First-principles data

formula; symmetry; system; method; remark; ΔE_sub [eV]
HfMoAs; P31m, trigonal; As-site Ga (9-fold site), 1 in 9; DFT (PBEsol); -; 1.3
Sn2PtSe6; C2/m, monoclinic; Se-site Cl (next to 1 Pt and 2 Sn), 1 in 18; r2SCAN+rVV10; -; -0.2
CaCu2O3; Pmmn, orthorhombic; Cu-site Bi, 1 in 16; HSE06 hybrid DFT; doubtful: it includes the strain energy of another functional's geometry; 0.0
MgRh4Zn2In; P4/mmm, tetragonal; Mg-site Au, 1 in 4; r2SCAN meta-GGA; -; 1.6
Ag5In; R3m; Zn substituting for In, 1 in 4; r2SCAN meta-GGA; doubtful; -0.2
In4GaP2As3; C2; Hg substituting for In (next to 3 As and 1 P), 1 in 12; r2SCAN meta-GGA; -; 1.7
Rb2MgCdF6; Fm-3m, cubic; Cd-site Hg, 1 in 4; r2SCAN+D4; -; 2.8
La3Cu3Bi4; I-43d, cubic; Bi-site Se, 1 in 16; r2SCAN+D3(BJ); doubtful; -0.6